Computed values

1. a Ge dangling bond (backed by two Ge and one O) near the interface of HfO2 on Ge(001), 0.4 Å into the Ge from interface 2, the lower (001) face of Ge against HfO2, total charge 0, reaction: Ge-H + H′2 → Ge-H′ + HH′: HISS (remark: one path at one site in one model; an end point may not be fully relaxed; not checked against measurements) final-state energy relative to the isolated neutral passivated site and gas-phase H2 0.57 eV